Simulation summary

TM run on Co₁₁Pd₃ in P3m1, substitutional zinc impurity at the cobalt site (ZnCo) (site 9 of 11), 9.09% Zn doping finished: N(E) within ~0.4 eV of EF = 0.823 states/eV per atom, spin polarization near EF = -57.68 %, net spin magnetisation per cell = 17.74 μ_B, largest local spin magnetic moment μ_spin = 1.814 μ_B
r2SCAN meta-GGA run on Rh₇Y in Fm3̄m, neutral rhodium monovacancy (VRh) (next to 12 Rh), 32-atom simulation cell finished: N(E) within ~0.4 eV of EF = 1.010 states/eV per atom
DFT (PBEsol) run on BiGaNi₅ in P4/mmm, neutral bismuth-on-nickel antisite (BiNi) (12-fold site), 28-atom simulation cell finished: N(E) within ~0.4 eV of EF = 0.592 states/eV per atom
GAM run on Ti₄V₉ in R3̄m, neutral titanium monovacancy (v(Ti)) (16-fold site), 52-atom simulation cell finished: N(E) within ~0.4 eV of EF = 1.607 states/eV per atom
r2SCAN meta-GGA run on Al₂Sc in P6₃/mmc, substitutional tantalum impurity at the scandium site (TaSc), on 1 of 12 sublattice sites finished: N(E) within ~0.4 eV of EF = 0.505 states/eV per atom
r²SCAN+rVV10 run on Li2IrCl6 in R-3 finished: N(E) within ~0.4 eV of EF = 0.481 states/eV per atom, spin polarization near EF = -48.81 %, largest local spin magnetic moment μ_spin = 0.557 μ_B
r2SCAN meta-GGA run on Al₃CuNiPdY₃ in P3, neutral palladium-on-aluminum antisite (PdAl), 27-atom simulation cell finished: N(E) within ~0.4 eV of EF = 0.643 states/eV per atom
BEEF-vdW run on Pd₆Si₄Sr in P6̄m2, neutral silicon-on-palladium antisite (SiPd) (11-fold site), 33-atom simulation cell finished: N(E) within ~0.4 eV of EF = 0.396 states/eV per atom
DFT-LDA run on C15 Mo₂Zr in Fd3̄m, substitutional hafnium impurity at the zirconium site (HfZr), on 1 of 8 sublattice sites finished: N(E) within ~0.4 eV of EF = 0.644 states/eV per atom
r²SCAN+rVV10 run on MgTiNi4 in F-43m, Au substituting for Ni, 1 in 16 finished: N(E) within ~0.4 eV of EF = 0.802 states/eV per atom
r2SCAN meta-GGA run on HfTi3V2Ta4C10 in Pm finished: N(E) within ~0.4 eV of EF = 0.319 states/eV per atom, energy of mixing ΔE_mix (reference states: Ti₂VTa₂C₅ and Hf₂VTa₂C₅, both in space group R3m) = 7.148 meV atom⁻¹
r2SCAN meta-GGA run on Co2AlSi2 in P-3m1, Pd substituting for Co, 1 in 12 finished: N(E) within ~0.4 eV of EF = 0.272 states/eV per atom